Simulation summary

YSi2TaSe8 (I-4m2) was studied in MS0, where its effective mass of electrons equals 0.22 mₑ.
YCuS2 (#10) was studied in r2SCAN, where its effective mass of electrons equals 0.46 mₑ.
KSePS (#9) was studied in AM05, where its effective mass of electrons equals 1.23 mₑ.
K2SnPbF6 (#6) was studied in r2SCAN (remark: doubtful), where its effective mass of electrons equals 0.85 mₑ.
Cd2PbS2Te (#119) was studied in r²SCAN+rVV10, where its effective mass of electrons equals 0.34 mₑ.
Within TM, Ba2PtSe (#123) (remark: doubtful) is found to have an effective mass of electrons of 0.25 mₑ.
Within r²SCAN+D3(BJ)-ATM, BeZn2SeTe2 (#186) is found to have an effective mass of electrons of 0.17 mₑ.
Within mTASK, CsRbYInO4 (#10) is found to have an effective mass of electrons of 0.41 mₑ.
LiZrNO (#187) was studied in r2SCAN, where its effective mass of electrons equals 0.51 mₑ.
YHfNO2 (I212121) was studied in PBEsol, where its effective mass of electrons equals 0.54 mₑ.
Within PBEsol, PbLaKSeTe2 (#63) (remark: doubtful) is found to have an effective mass of electrons of 1.04 mₑ.
Within r²SCAN+D3(BJ), CaCdH2O2F2 (Pm) is found to have an effective mass of electrons of 0.49 mₑ.